Simulation summary

crystal & system & theory & partial charge on W from IAO population analysis [e] & intrinsic atomic orbital charge on the L-malate ligand [e] & mean intrinsic atomic orbital (IAO) charge per oxo group [e] & hydroxide ligand IAO charge [e] & intrinsic atomic orbital (IAO) charge of the most positive hydrogen [e] \\
\hline
[WO2(C4H3O5)(OH)]²⁻ in aqueous solution & distorted octahedral, singlet, ligand bound by 1 alcohol O and 2 carboxyl O; ligand, in any protonation state: L-malate & ωB97M-V/SMD//B3LYP-D4 with no outer waters & 2.04 & -2.02 & -0.78 & -0.45 & 0.402 \\